Calculated properties

| Formula | Case | Functional | Remark | Thermochemical threshold energy at 0 K [eV] |
|---|---|---|---|---|
| gas-phase dissociative electron attachment e⁻ + GaCl2(Me-amd) → GaCl2 + Me-amd⁻ | Me-amd: N,N'-dimethylacetamidinato | r²SCAN-D4//ωB97X-D3(BJ) | not checked against measurements | 2.34 |
| the gas-phase ion-pair formation e⁻ + AlMePh → AlPh⁺ + CH3⁻ + e⁻ | - | r²SCAN-D4//ωB97X-D3(BJ) | not checked against measurements | 9.46 |
| gas-phase EI fragmentation CH₂FBr + e⁻ → [CH₂F]⁺ + Br + 2e⁻ | - | B2GP-PLYP-D3(BJ)//ωB97X-D3(BJ) | this method's mean absolute error is over its lab check's limit | 11.85 |
| gas-phase electron-impact dissociative ionization FeBr(CO)₃ + e⁻ → CO⁺ + FeBr(CO)₂ + 2e⁻ | - | B2GP-PLYP-D3(BJ)//ωB97X-D3(BJ) | not checked against measurements; a ground state's spin is unsure; spin-contaminated | 15.50 |
| gas-phase EI fragmentation CHBrI + e⁻ → [CHBr]⁺ + I + 2e⁻ | - | PBE0-D3(BJ)//ωB97X-D3(BJ) | not checked against measurements | 11.52 |
| the gas-phase dissociative electron attachment e⁻ + RhHCl → RhCl + H⁻ | - | r²SCAN-D4//ωB97X-D3(BJ) | not checked against measurements | 1.99 |
| gas-phase dissociative electron attachment e⁻ + ScCl2(SMe) → ScCl(SMe) + Cl⁻ | - | B2GP-PLYP-D3(BJ)//ωB97X-D3(BJ) | not checked against measurements; an electronic state is unsure | 1.99 |
| gas-phase EI fragmentation SiFBr₂I + e⁻ → [SiBr₂I]⁺ + F + 2e⁻ | - | CCSD(T)//ωB97X-D3(BJ) | not checked against measurements | 13.79 |
| O⁺ fragment ion production via e⁻ + AlOI → AlI + O⁺ + 2e⁻ in the gas phase | - | B2GP-PLYP-D3(BJ)//ωB97X-D3(BJ) | not checked against measurements | 18.13 |
| gas-phase dissociative electron attachment e⁻ + Ni(EtCp)(OH) → Ni(OH)⁻ + EtCp | - | ωB97M-V//ωB97X-D3(BJ) | not checked against measurements; a ground state's spin is unsure | 2.42 |
| gas-phase EI fragmentation WO₂(OH) + e⁻ → [WO(OH)]⁺ + O + 2e⁻ | - | ωB97M-V//ωB97X-D3(BJ) | not checked against measurements | 15.19 |
| electron attachment to an isolated P(OH)₃ molecule with dissociation into neutral P(OH)₂ and the OH⁻ anion | - | ωB97M-V//ωB97X-D3(BJ) | not checked against measurements | 2.82 |